Simulation summary

- F-43m GaAs containing 8.1×10²⁰ cm⁻³ of Se_As defects (3.7% of As sites), periodic neutral impurities, r2SCAN lattice of the undoped host, spin-orbit coupling neglected: TASK on r2SCAN geometries (remark: the same calculation in HSE06 missed its lab check) theoretical doping-induced band gap change between the host-like band edges -0.073 eV
- m-Hf₀.₅Zr₀.₅O₂ (-101) slab in vacuum (P21/c, 7 cation layers), plane-by-plane Hf/Zr ordering, uncovered surfaces: HSE06 on r2SCAN+rVV10 geometries (remark: not checked against measurements; the k-mesh can miss a band edge) χ (bulk CBM, two-surface average) 2.01 eV
- gaseous CHFClBr, name: bromochlorofluoromethane: binary-encounter-Bethe (BEB) theory on Hartree-Fock orbitals with an ωB97M-V threshold (remark: not checked against measurements) total electron-impact ionization cross section Q_ion(12 eV) 0.140 Å², total electron-impact ionization cross section Q_ion(15 eV) 1.17 Å², total electron-impact ionization cross section Q_ion(20 eV) 3.18 Å², total electron-impact ionization cross section Q_ion(30 eV) 6.16 Å², total electron-impact ionization cross section Q_ion(50 eV) 8.77 Å², total electron-impact ionization cross section Q_ion(70 eV) 9.41 Å²
- gaseous YCl2(NCO), name: dichloro(isocyanato)yttrium: CCSD(T)//ωB97X-D3(BJ) (remark: not checked against measurements) vertical ionization energy 10.98 eV, adiabatic ionization energy 10.46 eV, vertical electron affinity (VEA) 1.43 eV, electron affinity (adiabatic) 1.61 eV, anion vertical electron detachment energy (VEDE) 1.81 eV
- the gas-phase dissociative ionization e⁻ + NbCl4(SMe) → NbCl3(SMe) + Cl⁺ + 2 e⁻: B2GP-PLYP-D3(BJ)//ωB97X-D3(BJ) (remark: not checked against measurements) minimum energy thermochemically required for the reaction at 0 K 15.95 eV
- aqueous species WO₄²⁻, tetrahedral, S = 0: ωB97M-V/SMD//B3LYP-D4 with no outer waters Wiberg bond index for W–O(oxido) 1.31
- amorphous InGaZnO_x (In/Ga/Zn molar ratio 5/1/6), Zn atom (bonded to 5 O at 1.89 to 2.49 Å), quenched, defect-free, sample ID 3: HSE06 on r2SCAN geometries (remark: such values missed their lab check; a learned potential made the glass) zinc-67 quadrupolar coupling C_Q 33.2 MHz
- a-Ga-Zn-O (cation ratio Ga:Zn = 1:1), Zn atom (bonded to 4 O at 1.95 to 2.08 Å) (the lower in coupling of 2 such), quenched, defect-free, sample ID 2: r2SCAN with semicore states (remark: such values missed their lab check; a learned potential made the glass; the sign means little, as η is near 1) zinc-67 quadrupolar coupling C_Q -22.7 MHz
- InGaZnO₄ in a low-density amorphous state at 5.53 g/cm³, In atom (with a share of the trapped electrons; neighbours O at 2.15, 2.17, 2.18 and 2.52 Å; nearest metal In at 2.77 Å; 2.07 Å from the defect) at an O vacancy holding one H (charge -1; as H on metal; the missing O was bonded to 2 In and 1 Ga; nearest metals In at 1.4 Å, In at 2.1 Å, Ga at 2.7 Å, Ga at 3.2 Å and Zn at 3.2 Å): LAK on r2SCAN geometries (remark: such values missed their lab check, which had only other elements; a learned potential made the glass; it may ionize in a larger cell; metals trap two of the electrons, and in HSE06 such forms are almost never as stable as charge +1) QCC C_Q for In-115 -333 MHz, η_Q 0.43
- pristine (-111) facet of monoclinic-phase HfO₂, ordered monolayer of the thiol C12H26S (R-SH → RS* + H*, R = dodecyl, H* on a surface anion): BEEF-vdW on rev-vdW-DF2 geometries (remark: not checked against measurements; a small difference, which magnifies errors; at one density or more, protons moved, so the layer isn't quite the equation's product) ΔE per added molecule (2.29 → 4.58 molecules/nm², ΔE < 0 favorable) -0.7 eV
- SiCl₄ adsorbate on Ru(0001): r2SCAN+rVV10//rev-vdW-DF2 (remark: the same calculation in rev-vdW-DF2 missed its lab check) chemisorption or physisorption energy (negative if bound) -0.85 eV, formation energy relative to HCl(g), SiH₄(g) and H₂(g) -4.18 eV
- reaction CoClBr(g) + e⁻ → CoCl(g) + Br⁻(g): PBE0-D3(BJ)//ωB97X-D3(BJ) (remark: not checked against measurements) minimum energy thermochemically required for the reaction at 0 K 0.44 eV